α-cristobalite SiO2(101) terminated by 4.9 non-geminal single silanol groups per nm², reaction O-TaCl4* + AlHMe2 → O-TaHCl3* + AlMe2Cl (ligand swap with a co-reactant; following O-H* + TaCl5 → O-TaCl4* + HCl; the grafted Ta is bonded to one O and one OH of the surface), 1.63 nm² cell
functional: RPBE//r2SCAN+rVV10
remark: not checked against measurements; the saddle may be that of another motion
activation barrier, largest rise from a minimum to a saddle: 0.41 eV
ΔE‡ measured from the infinitely separated reactants: -0.25 eV
backward barrier from the adsorbed products: 0.71 eV
max(Ej − Ei) over all states i and later states j of the reaction path, including the desorbed state: 0.53 eV

hydroxylated α-Al2O3 (0001) with a bridging OH density of 15.3 nm⁻², reaction O-H* + O-Zn(OH)* → (O)2Zn* + H2O (condensation; following O-H* + ZnMe2 → O-ZnMe* + CH4 and then O-ZnMe* + H2O → O-Zn(OH)* + CH4; the grafted Zn is bonded to one O and two OH of the surface), 1.37 nm² cell
functional: HSE06-D3(BJ)//r2SCAN+rVV10
remark: not checked against measurements
barrier height ΔE‡: 1.14 eV
backward activation energy from the adsorbed product complex: 0.13 eV

Ge(100) (2×1) surface with two H per dimer, one on each dimer atom, reaction Ge-H* + SiH2Cl2 → Ge-Cl* + SiH3Cl (ligand's swap with surface hydrogen), 1.28 nm² cell
functional: rev-vdW-DF2//r2SCAN+rVV10
remark: not checked against measurements
energy barrier measured from the adsorbed state: 1.16 eV
ΔE‡ measured from the infinitely separated reactants: 0.90 eV
backward barrier from the adsorbed products: 1.07 eV
max(Ej − Ei) over all states i and later states j of the reaction path, including the desorbed state: 1.16 eV

silicon (100)-(2×1) with a single bromine on each dimer atom, etch step (*Si)2SiBr2 + Br2(g) → (*Si)SiBr3 + *SiBr (Br2 breaking the Si-Si back bond; once the site has reacted with 1 Br2), 1.18 nm² cell
functional: r2SCAN+rVV10
remark: this method missed its lab check on barriers; a higher saddle may lie on the way; a lower path may exist; includes the strain of a crowded layer; one ligand starts as a bridge to another atom; other bonds change too; the saddle covers only a later part of the step
energy barrier from the adsorbed state: 1.48 eV
relative energy of the transition state, with the separated reactants as zero: 1.16 eV
overall activation energy, taken as the largest climb from any state to a later one: 1.48 eV

β-Si3N4(0001) surface with 6.0 NH2/nm² and 6.0 NH/nm², reaction N-WF3(NH2)2* + NH3 → N-WF2(NH2)3* + HF (co-reactant's ligand exchange; following N-H* + WF6 → N-WF5* + HF and then N-WF5* + NH3 → N-WF4(NH2)* + HF and then N-WF4(NH2)* + NH3 → N-WF3(NH2)2* + HF; the grafted W is bonded to one N of the surface; one surface proton has also moved), 1.50 nm² cell
functional: HSE06-D3(BJ)//r2SCAN+rVV10
remark: r2SCAN+rVV10 missed its lab check on barriers; a higher saddle may lie on the way; other bonds change too
activation barrier, largest rise from a minimum to a saddle: 0.87 eV
overall barrier Eb (biggest climb from any state to a downstream state, up to and including desorption): 1.58 eV